1. wurtzite gallium mononitride, nitrogen interstitial neighboring a nitrogen interstitial, charge +2, Cs symmetry, local vibrational mode: the 2nd highest of 8 found about its light atoms, shared by the defect's N and N: r2SCAN (remark: the defect has a further local mode, which wasn't calculated) E_kin(atom)/E_kin(mode) for the other of the two N atoms in the defect 0.49, fractional contribution of one of the defect's two nitrogen atoms to the kinetic energy of the mode 0.32, fractional contribution to the kinetic energy of the mode from one nitrogen atom located 1.34 Å from the defect nitrogen 0.15, fractional contribution to the kinetic energy of the mode from one nitrogen atom located 1.36 Å from the defect nitrogen 0.04, tilt of the oscillation direction away from the c-axis for the other N atom of the defect complex 84 °
2. zinc-blende gallium monoarsenide, antisite arsenic on the gallium sublattice neighboring an oxygen dopant on an arsenic site, charge -1, Cs symmetry, local vibrational mode: the 2nd highest of 2: r2SCAN (remark: may depend on the cell's size and k-points) mode kinetic energy fraction on the defect O 0.60, fraction of the mode's kinetic energy on a Ga atom 1.87 Å from the defect's O atom (larger fraction of 2 such atoms) 0.18, lower of the kinetic energy distribution (KED) fractions for the 2 gallium atoms 1.87 Å from the defect's oxygen 0.18, angle of the mode eigenvector to a ⟨100⟩ axis at the defect's oxygen atom 16 °
3. sapphire (aluminium oxide), zirconium dopant on an aluminum site neighboring a hydrogen interstitial, charge -1, C3 symmetry, local vibrational mode: the 2nd highest of 2, 2-fold degenerate: r2SCAN mode kinetic energy fraction on the defect H 0.93
4. m-hafnium dioxide, lutetium dopant on a hafnium site neighboring a silicon dopant on a hafnium site, charge -1, C1 symmetry, local vibrational mode: the 2nd highest of 2, mainly a stretch of O-Si: r2SCAN (remark: may lie within the host's longitudinal optical band) modal KE fraction (O neighbour, 1.66 Å from defect Si) 0.54, mode kinetic energy fraction on the defect Si 0.23, modal KE fraction (O neighbour, 1.69 Å from defect Si) 0.09
5. diamond cubic elemental silicon (space group Fd3̄m, cubic), substitutional sulfur neighboring an oxygen interstitial, charge +2, Cs symmetry, local vibrational mode: the highest of 2, an asymmetric Si-O-Si stretch: r2SCAN mode kinetic energy fraction on the defect O 0.79, kinetic energy distribution (KED) fraction for one silicon atom 1.60 Å from the defect's oxygen 0.14, kinetic energy distribution (KED) fraction for one silicon atom 1.65 Å from the defect's oxygen 0.07, angle of the mode eigenvector to a ⟨111⟩ axis at the defect's oxygen atom 4 °
6. 2H-MoS2 (space group P63/mmc), C on S's site next to interstitial H, 2H polytype, at the measured lattice, charge -1, C3v symmetry, local vibrational mode: the highest of 5, mainly a stretch of C-H: r2SCAN mode kinetic energy fraction on the defect H 0.92, mode kinetic energy fraction on the defect C 0.08, angle between the c axis and the displacement of the defect H atom 0 °
7. low quartz (silicon(IV) oxide), carbon dopant on an oxygen site neighboring a lithium interstitial, charge -1, C1 symmetry, local vibrational mode: the only one, in a phonon gap: r2SCAN mode kinetic energy fraction on the defect C 0.49, kinetic energy distribution (KED) fraction for one silicon atom 1.77 Å from the defect's carbon 0.07, fraction of the mode's kinetic energy on a Si atom 1.75 Å from the defect's C atom (larger fraction of 2 such atoms) 0.05, lower of the kinetic energy distribution (KED) fractions for the 2 silicon atoms 1.75 Å from the defect's carbon 0.02, angle between the c axis and the displacement of the defect C atom 57 °
8. 4H-carborundum (space group P6₃mc, hexagonal), antisite carbon on the silicon sublattice neighboring a nitrogen dopant on a carbon site, 4H polytype, charge +1, Cs symmetry, local vibrational mode: the highest of 3: r2SCAN (remark: may lie within the host's longitudinal optical band) mode kinetic energy fraction on the defect C 0.52, mode KE fraction on C at 1.53 Å from the defect C (maximum over 2 such atoms) 0.15, mode KE fraction on a C neighbor at 1.53 Å from the defect C (lower value of 2 such neighbors) 0.10, fraction of the mode's kinetic energy on one C atom 1.54 Å from the defect C atom 0.07, angle between the c axis and the displacement of the defect C atom 79 °